LDA gives Pt5Pd3 (space group P2/m) (remark: doubtful) a density of states within about 0.4 eV of the Fermi level of 1.488 states/eV per atom.
r2SCAN predicts that Fe on the Al site (Fe_Al) in A15 triniobium aluminide (1 in 8) has a density of states within about 0.4 eV of the Fermi level of 1.068 states/eV per atom.
PBE predicts that Fe on the Ni site (Fe_Ni) in PdNiSi (space group P31m, No. 157) (1 in 9) has a density of states within about 0.4 eV of the Fermi level of 0.359 states/eV per atom, a spin polarisation near the Fermi level of -20.03 %, a net spin moment of the cell of 1.701 μB and a largest spin moment on one atom of 1.503 μB.
PBE gives a neutral Bi-site vacancy (V_Bi) in Sr4Bi3 (space group I-43d, No. 220) (28-atom cell) (remark: doubtful: the average over energy may be far from the value at the Fermi level itself, and can even change the other way) a density of states within about 0.4 eV of the Fermi level of 0.239 states/eV per atom.
r2SCAN gives a neutral La vacancy in La3Pt3Bi4 (space group I-43d) (40-atom cell) a density of states within about 0.4 eV of the Fermi level of 0.758 states/eV per atom.
PBEsol predicts that a neutral Pd-site vacancy (V_Pd) in PtPdGeSi (space group Pmn2_1, No. 31) (32-atom cell) has a density of states within about 0.4 eV of the Fermi level of 0.278 states/eV per atom.
PBEsol predicts that C on the N site (C_N) (site 1 of 3) in HfNb2Mo3N6 (space group P-6m2, No. 187) (4.17% C) has a density of states within about 0.4 eV of the Fermi level of 0.409 states/eV per atom.
PBE gives a sheet of PdTa2S3TeSe2 a density of states within about 0.4 eV of the Fermi level of 0.226 states/eV per atom and an energy of mixing from PdTa2S3Se3 and PdTa2S3Te3 as such sheets of 6.731 meV/atom.
PBE+D3(BJ) gives a neutral W-site vacancy (V_W) in WMoTe4 (space group P2_1/m, No. 11) (24-atom cell) a density of states within about 0.4 eV of the Fermi level of 0.486 states/eV per atom.
PBE predicts that In4PAsSb2 (space group R3m, No. 160) (under -0.5% of biaxial strain in the (0001) plane) has a density of states within about 0.4 eV of the Fermi level of 0.075 states/eV per atom.
PBEsol predicts that Cd on the Sb site (Cd_Sb) in Au5Sb (space group R32, No. 155) (1 in 4) has a density of states within about 0.4 eV of the Fermi level of 0.296 states/eV per atom.
LDA predicts that a neutral Mg-on-Sn antisite in Mg3Sn (space group Pm-3m) (32-atom cell) (remark: doubtful) has a density of states within about 0.4 eV of the Fermi level of 0.419 states/eV per atom.
r2SCAN predicts that fluorite-type CoSi2 (space group Fm-3m) has a density of states within about 0.4 eV of the Fermi level of 0.332 states/eV per atom.
LDA predicts that a neutral Au vacancy in Au (space group Fm-3m) (27-atom cell) has a density of states within about 0.4 eV of the Fermi level of 0.238 states/eV per atom.
PBE predicts that La6In2CO (space group P4/mmm) has a density of states within about 0.4 eV of the Fermi level of 0.672 states/eV per atom.
PBEsol predicts that Zn4S3O (space group Pm-3m, No. 221) (remark: doubtful) has a density of states within about 0.4 eV of the Fermi level of 0.096 states/eV per atom.